Crystal  Space group  Method  Colour parameter L*  Redness (a*)  b* (CIELAB color)  C* (CIELAB color)
Ba4Pd3Pt  Pmm2  DFT-r2SCAN  71  -1  3  3
YTi2Nb  P4/mmm  DFT-r2SCAN  77  1  0.00  1
La2RhIrGa4  Amm2  DFT-r2SCAN  78  1  4  4
Pd$_{6}$InAs  P4/mmm  DFT-r2SCAN  85  0.00  0.00  0.00
Y$_{2}$Rh$_{5}$InGe$_{2}$  P4/mbm  DFT-r2SCAN  78  0.00  10  10
ThCd$_{2}$Pb  P4/mmm  DFT-r2SCAN  81  2  6  6
CaRh$_{6}$Si$_{4}$  P$\bar{6}$m2  DFT-r2SCAN  78  -2  4  4
Mg$_{2}$Rh$_{3}$Sb$_{2}$  R3m  DFT-r2SCAN  73  5  11  12
La$_{3}$AcRu  C2/m  DFT-r2SCAN  81  -2  6  6
hexagonal ReB2  P63/mmc  DFT-r2SCAN  72  -4  -5  6
SrIn$_{3}$  Cmcm  DFT-r2SCAN  86  0.00  4  4
CdPdRh$_{2}$O$_{6}$  Cmmm  DFT-r2SCAN  63  -6  -2  6